First-principles data

In-Ga-Zn oxide (amorphous, 2:3:1 metal atomic ratio), O atom (bonded to 2 In and 1 Ga; 3.09 Å from the defect) at an O vacancy with one H 2.9 Å away (charge -1; as H on metal; the missing O was bonded to 2 In and 2 Ga; the metals nearest to the vacant site are Zn at 0.9 Å, In at 2.2 Å, In at 2.4 Å, Ga at 2.6 Å and Zn at 3.4 Å) / HSE06 on r2SCAN geometries (remark: such values missed their lab check; a learned potential made the glass; metals trap two of the electrons, and in HSE06 such forms are almost never as stable as charge +1) / ¹⁷O NMR quadrupolar coupling parameter C_Q: 5.23 MHz
α-Al2O3 in R-3c, Ga on Al's site next to Y on Al's site, charge +1, spin 1/2, about C1 symmetry, nucleus: O with 4 Al at 1.87 to 2.02 Å, 2.43 Å from the atom with the most spin / r2SCAN on HSE06 geometries / quadrupolar coupling constant χ of oxygen-17: -0.85 MHz / Voronoi atomic spin population ρ: 0.153 electrons
Si dangling bond (backed by two Si and one O) with B in place of the Si near the interface of HfO2/SiO2 on Si(001), depth 0.5 Å in the Si, lower (001) face against SiO2, interface 4 / HISS (remark: one site in one model; not checked against measurements) / passivation reaction energy (negative if exothermic) exchanging atoms with α-rhombohedral B and Si (Fermi level at mid-gap of Si): -0.30 eV
uncovered (110) face of molybdenum, band of the symmetric Si-C stretch of CH3 bonded to Mo and Si (one mode per cell) at the reacting site after the step SiMe3(NMe2) → SiMe3* + NMe2*, 1.1 nm² per periodic cell / rev-vdW-DF2 (remark: not checked against measurements; the product may have lower forms) / absolute IR intensity A per cell (E-field perpendicular to the surface): 2.6 km/mol
F-43m ZnSe containing 6.9×10²⁰ cm⁻³ of In_Zn defects (3.12% of Zn sites), periodic charge-neutral doping, pristine r2SCAN lattice constants, SOC not included / TASK on r2SCAN geometries (remark: not checked against measurements; its carriers are neither clearly free nor bound) / change in VBM energy due to doping, with the host atom cores as reference: -0.005 eV / valence-band-edge spectral weight after doping: 99 % / percentage contribution of indium to the valence band maximum (VBM): 0.4 % / valence band edge spin splitting (minority minus majority): 0.013 eV
Ge(110), with one H on each top Ge atom, etch step (*Ge)(*GeH)Ge(OH)2 + HF(g) → (*GeH)GeF(OH)2 + *GeH (HF breaking the Ge-Ge back bond; once the site has reacted with 1 H2O), 1.36 nm² cell / r2SCAN+rVV10 / dipole change Δμ per cell along the outward surface normal (adsorbed-product state minus starting surface): -0.09 e Å
β-Ga2O3 in C2/m, Cd on Ga's site, charge 0, spin 1/2, on the Ga site with 6 O at a mean 2.00 Å, about C1 symmetry / r2SCAN on HSE06 geometries / total spin population on the Cd atoms: 0.11 electrons / total spin population on the Ga atoms: -0.02 electrons / total spin population on the O atoms: 0.91 electrons
rutile SnO2 in P42/mnm, Cd on Sn's site, charge +1, spin 3/2, about C1 symmetry, nucleus: Sn with 6 O at 2.05 to 2.07 Å, 3.77 Å from the atom with the most spin, mean of 2 alike / HSE06 (remark: the isotropic part lacks core polarization) / ¹¹⁹Sn isotropic hyperfine parameter: 48.8 MHz / ¹¹⁹Sn dipolar hyperfine coupling T (A∥ = a_iso + 2T): -1.06 MHz
hexagonal wurtzite Al0.67Sc0.33N(0001) slab between the Ti-terminated (111) surfaces of two TiN electrodes shorted together, 8 cation planes thick, ordered alloy with zigzag chains of the rarer cation, rock-salt TiN strained to fit the film, single domain, with Al in place of the metal of the electrode's first plane at its top interface / RPBE on r2SCAN+rVV10 geometries (remark: not checked against measurements; the electrode is strained by up to 5.6%; an interface reacted; such voltages were far off in lab checks, mostly with the wrong sign) / built-in potential at zero displacement field (top minus bottom electron barrier): -0.10 V
one N atom replacing one O atom in amorphous Ga-Zn oxide (Ga:Zn atomic ratio 2:1), O site, original bond lengths Ga–O 1.94 Å, Zn–O 1.97 Å, Zn–O 1.98 Å, Ga–O 2.13 Å / HSE06 (relaxed in HSE06) (remark: a learned potential made the glass; not checked against measurements, and a related check on crystals missed; one site in one model; includes a lasting rearrangement of the glass) / effective electron correlation energy (U): -0.81 eV
SiO2(101) (α-cristobalite, 4.9 single silanols/nm²), band of the Hf-O stretch of OH bonded to Ga and Hf (mixed with the skeletal bend at Ga bonded to two C and two O; one mode per cell) at the reacting site after the step Hf-O-H* + GaMe3 → Hf-O-GaMe2* + CH4 (earlier: HfCl4 binds at O-H and loses Cl as HCl, then H2O replaces the grafted group's Cl with OH, releasing HCl (three times)), 1.6 nm² per periodic cell / rev-vdW-DF2 (remark: such values missed their lab check in r2SCAN+rVV10; the product may have lower forms) / harmonic normal-mode frequency: 535 cm-1
h-BN in P63/mmc, no. 194, V_B-Be_B complex, at the measured lattice, charge -1, spin 1/2, about C1 symmetry, nucleus: B with 3 N at 1.39 to 1.44 Å, 1.41 Å from the atom with the most spin / HSE06 (remark: in a test radical the isotropic part was over 25% off the all-electron value) / ¹¹B isotropic HFCC: -12.2 MHz / axial part b of the boron-11 hyperfine tensor (where A∥ = a + 2b): 5.83 MHz